First-principles data

Calculations on a pair made of C on the O site and Mg on the Zr site in monoclinic ZrO2 (charge +2, at a 3-fold site of O, C1 symmetry) with DFT-r2SCAN yield a mean distance from C to 2 O neighbours (for the defect's C) of 1.319 Å and a net spin moment of 0 μB.
Calculations on the Langmuir–Hinshelwood step Al(CH3)2* + MoF6* → Al(CH3)2F* + MoF5* on Mo(110) with rev-vdW-DF2 (remark: this method missed its lab check; an adsorbed state has a lower form, perhaps behind a barrier; only an estimate, as no saddle converged; the top lies below the separated reactants or products) yield an activation barrier from the separately adsorbed reactants of -0.47 eV.
Calculations on P randomly substituted for Cu in Cu (space group Fm-3m, cubic) (5.8 per 100 lattice sites) with r2SCAN on PBEsol geometries yield a rough share of the projected density of states at the Fermi level (on Cu) of 95 % and a rough share of the projected density of states at the Fermi level (on P) of 5 %.
With r2SCAN-D4//ωB97X-D3(BJ), we obtain for the gas-phase reaction Ru(C2H5)Cp(CO) + SiH3OH → RuH(OSiH3)(C2H5)Cp(CO) (second reactant: a molecular model of a lone silanol, in its smallest model; surface modeled: silica) (remark: not checked against measurements; a species has a lower, rearranged form) a reaction enthalpy at 298 K of 16.8 kJ/mol.